First-principles data

We ran DFT (r2SCAN) on tetragonal ordered Cs0.25Na0.75Li3GeO4 (I4/m) and found that its density is 3.44 g/cm3, its energy relative to competing phases is 1 meV per atom and its crystal binding energy relative to isolated atoms is 4.41 eV/atom.
When Zr3NbN4 (Cmmm) is calculated with DFT (r2SCAN), the density is 7.49 g/cm3, the energy relative to competing phases is 65 meV per atom, the crystal binding energy relative to isolated atoms is 7.07 eV/atom and the electronic density of states at the Fermi level N(EF) is 0.38 per eV per atom.
We ran DFT (r2SCAN) on NiRh3 (I4/mmm) and found that its density is 11.67 g/cm3, its energy relative to competing phases is 16 meV per atom, its crystal binding energy relative to isolated atoms is 5.23 eV/atom and its electronic density of states at the Fermi level N(EF) is 1.05 per eV per atom.
When cubic Hf3N4 (Fd-3m) is calculated with DFT (r2SCAN), the density is 10.63 g/cm3, the energy relative to competing phases is 17 meV per atom and the crystal binding energy relative to isolated atoms is 7.32 eV/atom. Measurements on Hf3N4 (cubic (c-Hf3N4), I-43d) find a density of 13.06 g/cm³.
When cubic KPd2 (Fd-3m) is calculated with DFT (r2SCAN), the density is 7.00 g/cm3, the energy relative to competing phases is -49 meV per atom, the crystal binding energy relative to isolated atoms is 3.07 eV/atom and the electronic density of states at the Fermi level N(EF) is 0.60 per eV per atom.
We ran r²SCAN+rVV10 on YIr(CN)4 (I4/m) and found that its density is 3.98 g/cm3, its energy relative to competing phases is 262 meV per atom and its crystal binding energy relative to isolated atoms is 6.48 eV/atom.
We ran DFT (r2SCAN) on triclinic Cs8LiZn10AsS16 (P1) and found that its density is 4.05 g/cm3, its energy relative to competing phases is 33 meV per atom and its crystal binding energy relative to isolated atoms is 3.12 eV/atom.
We ran DFT (r2SCAN) on tetragonal Rb2UO4 (I4/mmm) and found that its density is 5.92 g/cm3 and its crystal binding energy relative to isolated atoms is 5.46 eV/atom.
We ran DFT (r2SCAN) on half-Heusler MgNiSb (F-43m) and found that its density is 6.19 g/cm3, its energy relative to competing phases is -50 meV per atom, its crystal binding energy relative to isolated atoms is 3.41 eV/atom and its electronic density of states at the Fermi level N(EF) is 0.48 per eV per atom.
We ran r²SCAN+rVV10 on rhombohedral ordered AcAs0.5P0.5 (R-3m) and found that its density is 7.25 g/cm3, its energy relative to competing phases is 2 meV per atom and its crystal binding energy relative to isolated atoms is 5.33 eV/atom.
When tetragonal BeSiN2 (P41212) is calculated with DFT (r2SCAN), the density is 3.13 g/cm3, the energy relative to competing phases is 26 meV per atom and the crystal binding energy relative to isolated atoms is 5.88 eV/atom. Experiment gives BeSiN2 (wurtzite, P63mc) a density of 3.24 g/cm³ (X-ray density).
We ran r²SCAN-L on Nb2Be17 (R-3m) and found that its density is 3.37 g/cm3 and its electronic density of states at the Fermi level N(EF) is 0.22 per eV per atom. Experimentally, it has a density of 3.23 g/cm³ (hR19).
When orthorhombic CsHf4Ge4Te4 (Cmmm) is calculated with r²SCAN+rVV10, the density is 7.72 g/cm3, the energy relative to competing phases is -3 meV per atom, the crystal binding energy relative to isolated atoms is 4.99 eV/atom and the electronic density of states at the Fermi level N(EF) is 0.25 per eV per atom.
When V7S8 (P-1) is calculated with DFT (r2SCAN), the density is 4.14 g/cm3, the energy relative to competing phases is 49 meV per atom and the crystal binding energy relative to isolated atoms is 5.02 eV/atom. In the lab, V7S8 (eliopoulosite, P3221) shows a density of 4.545 g/cm³ (single crystal, from X-ray cell and empirical formula with minor Ni, Fe, Co, Mo, X-ray density).
When yttrium gallium garnet (Y3Ga5O12) is calculated with DFT (r2SCAN), the density is 5.79 g/cm3, the energy relative to competing phases is -49 meV per atom and the crystal binding energy relative to isolated atoms is 5.85 eV/atom. When Y3Ga5O12 (Ia-3d) is measured, the density is 5.799 g/cm³ (garnet).
We ran DFT (r2SCAN) on monoclinic Mo2Tc2C3 (C2/m) and found that its density is 8.65 g/cm3, its energy relative to competing phases is 282 meV per atom, its crystal binding energy relative to isolated atoms is 6.51 eV/atom and its electronic density of states at the Fermi level N(EF) is 0.53 per eV per atom.
We ran DFT (r2SCAN) on triclinic Mn40Fe15B (P1) and found that its density is 6.81 g/cm3, its energy relative to competing phases is 112 meV per atom, its crystal binding energy relative to isolated atoms is 3.57 eV/atom and its electronic density of states at the Fermi level N(EF) is 0.58 per eV per atom.
We ran DFT (r2SCAN) on tetragonal ordered Ta4Ge0.5Si0.5Sb2N (I422) and found that its density is 11.01 g/cm3, its energy relative to competing phases is 471 meV per atom, its crystal binding energy relative to isolated atoms is 5.89 eV/atom and its electronic density of states at the Fermi level N(EF) is 0.38 per eV per atom.
When monoclinic BiScSn6O16 (C2/m) is calculated with DFT (r2SCAN), the density is 6.86 g/cm3, the energy relative to competing phases is 31 meV per atom and the crystal binding energy relative to isolated atoms is 4.89 eV/atom.
We ran DFT (r2SCAN) on monoclinic KGaH3 (P21/c) and found that its density is 2.20 g/cm3, its energy relative to competing phases is 15 meV per atom and its crystal binding energy relative to isolated atoms is 2.40 eV/atom.
We ran DFT (r2SCAN) on rhombohedral LaPt3Au2 (R3m) and found that its density is 16.32 g/cm3, its energy relative to competing phases is 7 meV per atom, its crystal binding energy relative to isolated atoms is 5.38 eV/atom and its electronic density of states at the Fermi level N(EF) is 0.39 per eV per atom.
We ran DFT (r2SCAN) on rhombohedral Eu3Sc4O9 (R3) and found that its density is 5.98 g/cm3 and its crystal binding energy relative to isolated atoms is 6.53 eV/atom.
When cubic Zr7ReN8 (Fm-3m) is calculated with DFT-PBEsol, the density is 8.47 g/cm3, the energy relative to competing phases is 95 meV per atom and the electronic density of states at the Fermi level N(EF) is 0.29 per eV per atom.
We ran DFT (r2SCAN) on tetragonal Sc4CoRu3 (I4/mmm) and found that its density is 6.95 g/cm3, its energy relative to competing phases is 8 meV per atom, its crystal binding energy relative to isolated atoms is 5.47 eV/atom and its electronic density of states at the Fermi level N(EF) is 0.65 per eV per atom.
When CsGaC7Sb2 (C2/m) is calculated with r²SCAN+rVV10, the density is 4.20 g/cm3, the energy relative to competing phases is 42 meV per atom, the crystal binding energy relative to isolated atoms is 5.88 eV/atom and the electronic density of states at the Fermi level N(EF) is 0.09 per eV per atom.
We ran DFT (r2SCAN) on AcWN3 (R3c) and found that its density is 11.08 g/cm3, its energy relative to competing phases is -80 meV per atom and its crystal binding energy relative to isolated atoms is 6.37 eV/atom.
We ran r²SCAN+rVV10 on orthorhombic Cs2NaInBi2 (Ibam) and found that its density is 5.61 g/cm3 and its crystal binding energy relative to isolated atoms is 2.31 eV/atom.
We ran r²SCAN+rVV10 on CdSe2 (Pnnm) and found that its density is 5.96 g/cm3, its energy relative to competing phases is 60 meV per atom and its crystal binding energy relative to isolated atoms is 2.66 eV/atom.
When triclinic CsK2SnBS5 (P-1) is calculated with r²SCAN+rVV10, the density is 2.96 g/cm3, the energy relative to competing phases is 17 meV per atom and the crystal binding energy relative to isolated atoms is 3.85 eV/atom.
We ran DFT (r2SCAN) on trigonal Rb2CaHgF6 (P-3m1) and found that its density is 4.63 g/cm3, its energy relative to competing phases is 39 meV per atom and its crystal binding energy relative to isolated atoms is 3.84 eV/atom.
We ran DFT (r2SCAN) on X1-Gd2SiO5 and found that its density is 6.77 g/cm3, its energy relative to competing phases is -39 meV per atom and its crystal binding energy relative to isolated atoms is 6.93 eV/atom. As measured, it has a density of 6.71 g/cm³ (298 K, Ce-activated).
When cubic La4NiAg (F-43m) is calculated with DFT (r2SCAN), the density is 6.95 g/cm3, the crystal binding energy relative to isolated atoms is 4.07 eV/atom and the electronic density of states at the Fermi level N(EF) is 1.114 per eV per atom.